| compound | symmetry | case | method | energy given off on taking up solid HfO2 [eV per formula unit of HfO₂] | first-step HfO2 uptake by mass [%] | exothermicity of the O2 uptake reaction [eV per molecule] | first-step O2 uptake by mass [%] |
|---|---|---|---|---|---|---|---|
| N5 Ti2 W3 | Ama2, no. 40 | species: HfO2 O2 | r2SCAN | 0 | 0.00 | 6.98 | 6.7 |